DFT-r2SCAN run on LiMnMoO4F (space group C2/c) finished: largest local moment = 3.99 Bohr magnetons, μ_0M_s = 0.00 T, lowest energy among non-FM spin configurations, referenced to FM = -8 meV per magnetic atom
DFT-r2SCAN run on V5Mn4Al2Si (space group P-3m1) finished: largest local moment = 2.79 Bohr magnetons, μ_0M_s = 0.68 T, absolute spin polarisation at the Fermi level = 21 %
DFT-r2SCAN run on CoMnGaCrN4 (space group P3m1) (remark: the magnetic order is undecided) finished: largest local moment = 3.51 Bohr magnetons, μ_0M_s = 0.58 T, absolute spin polarisation at the Fermi level = 51 %, lowest energy among non-FM spin configurations, referenced to FM = -71 meV per magnetic atom
r2SCAN+U+rVV10 run on Zn2MnSnO6 (space group P-1) finished: largest local moment = 2.64 Bohr magnetons, μ_0M_s = 0.00 T, lowest energy among non-FM spin configurations, referenced to FM = -3 meV per magnetic atom
r2SCAN+U run on Zn3CoO4 (space group P3m1) finished: largest local moment = 2.46 Bohr magnetons, μ_0M_s = 0.00 T, lowest energy among non-FM spin configurations, referenced to FM = -46 meV per magnetic atom
DFT-r2SCAN run on Cu2TaO3 (space group P2/c) (remark: the magnetic order is undecided) finished: largest local moment = 0.64 Bohr magnetons, μ_0M_s = 0.04 T, absolute spin polarisation at the Fermi level = 45 %, lowest energy among non-FM spin configurations, referenced to FM = 0.0 meV per magnetic atom
DFT-r2SCAN run on IrSiO4 (space group P1) finished: largest local moment = 0.19 Bohr magnetons, μ_0M_s = 0.00 T, absolute spin polarisation at the Fermi level = 0.00 %
DFT-r2SCAN run on Ho2Fe2Si2C (space group C2/m) (remark: 4f moments left out) finished: largest local moment = 1.42 Bohr magnetons, μ_0M_s = 0.00 T, absolute spin polarisation at the Fermi level = 0.00 %, lowest energy among non-FM spin configurations, referenced to FM = -36 meV per magnetic atom
r2SCAN+rVV10 run on Ag4WTe4 (space group P1) finished: largest local moment = 0.42 Bohr magnetons, μ_0M_s = 0.00 T, absolute spin polarisation at the Fermi level = 5 %
DFT-r2SCAN run on MnGaB (space group C2/m) finished: largest local moment = 3.23 Bohr magnetons, μ_0M_s = 0.39 T, absolute spin polarisation at the Fermi level = 4 %, lowest energy among non-FM spin configurations, referenced to FM = -4 meV per magnetic atom
r2SCAN+U run on Cs2SrFe12O20 (space group Fm-3) finished: largest local moment = 3.66 Bohr magnetons, μ_0M_s = 0.00 T, lowest energy among non-FM spin configurations, referenced to FM = -294 meV per magnetic atom
DFT-r2SCAN run on Ti4VGa (space group P21/m) finished: largest local moment = 1.91 Bohr magnetons, μ_0M_s = 0.00 T, absolute spin polarisation at the Fermi level = 0.00 %, lowest energy among non-FM spin configurations, referenced to FM = -29 meV per magnetic atom
DFT-r2SCAN run on Sr3V2MoGe3 (space group Pmmn) finished: largest local moment = 1.50 Bohr magnetons, μ_0M_s = 0.00 T, lowest energy among non-FM spin configurations, referenced to FM = -88 meV per magnetic atom
DFT-r2SCAN run on FePd2Al3 (space group P4/mmm) finished: largest local moment = 1.56 Bohr magnetons, μ_0M_s = 0.00 T, absolute spin polarisation at the Fermi level = 0.00 %, lowest energy among non-FM spin configurations, referenced to FM = -204 meV per magnetic atom
DFT-r2SCAN run on Y6CrGe (space group C2/m) finished: largest local moment = 3.33 Bohr magnetons, μ_0M_s = 0.00 T, absolute spin polarisation at the Fermi level = 0.00 %
r2SCAN+U run on La3Cu2O7 (space group Cmcm) finished: largest local moment = 0.72 Bohr magnetons, μ_0M_s = 0.00 T, lowest energy among non-FM spin configurations, referenced to FM = -216 meV per magnetic atom
DFT-r2SCAN run on Y2Ga3 (space group Immm) finished: largest local moment = 0.11 Bohr magnetons, μ_0M_s = 0.06 T, absolute spin polarisation at the Fermi level = 3 %, lowest energy among non-FM spin configurations, referenced to FM = 8 meV per magnetic atom
r2SCAN+U+rVV10 run on FeSnSe2O6 (space group P21/c) finished: largest local moment = 3.40 Bohr magnetons, μ_0M_s = 0.00 T, lowest energy among non-FM spin configurations, referenced to FM = -16 meV per magnetic atom
DFT-r2SCAN run on dhcp Co finished: largest local moment = 1.92 Bohr magnetons, μ_0M_s = 1.94 T, absolute spin polarisation at the Fermi level = 59 %, lowest energy among non-FM spin configurations, referenced to FM = 148 meV per magnetic atom; vs experiment: Co (hexagonal, P63/mmc): saturation magnetisation 1.759 T; Co (phase not stated): ordered moment 1.71 μB (for Co, net of 3d and 4s parts, neutron diffraction)
DFT-r2SCAN run on Gd3Al5O12 garnet (remark: the magnetic order is undecided) finished: largest local moment = 6.87 Bohr magnetons, μ_0M_s = 0.00 T, lowest energy among non-FM spin configurations, referenced to FM = -1 meV per magnetic atom
DFT-r2SCAN run on Zr2FeRh (space group Fm-3m) finished: largest local moment = 1.92 Bohr magnetons, μ_0M_s = 0.18 T, absolute spin polarisation at the Fermi level = 61 %, lowest energy among non-FM spin configurations, referenced to FM = 10 meV per magnetic atom
r2SCAN+U+rVV10 run on VSiF7 (space group P-1) (remark: the magnetic order is undecided) finished: largest local moment = 1.54 Bohr magnetons, μ_0M_s = 0.18 T, lowest energy among non-FM spin configurations, referenced to FM = 0.0 meV per magnetic atom
DFT-r2SCAN run on AcZr5Ga3 (space group Pbcm) (remark: the magnetic order is undecided) finished: largest local moment = 0.17 Bohr magnetons, μ_0M_s = 0.01 T, absolute spin polarisation at the Fermi level = 5 %, lowest energy among non-FM spin configurations, referenced to FM = 3 meV per magnetic atom
DFT-r2SCAN run on MnPo (space group P4/nmm) finished: largest local moment = 4.31 Bohr magnetons, μ_0M_s = 0.00 T, lowest energy among non-FM spin configurations, referenced to FM = -292.1 meV per magnetic atom